| crystal | case | method | remark | carbon 1s ionisation energy referred to the adsorbate-free surface's vacuum level after calibration against a single measured line [eV] |
|---|---|---|---|---|
| amorphous SiO2 surface at a coverage of 4.1 Si-CH3 groups per nm² | C atom (in C2H6Ga; bonded to 3 H and Ga; one of 2 alike) of reacted GaMe3 (split into C2H6Ga (on O) and CH3 (on Si)), at a coverage of 0.69/nm² | r²SCAN ΔSCF on r²SCAN+rVV10 geometries | its lab check passed, but had no case like this; one small patch, and a learned potential made the glass; other products may be lower | 289.41 |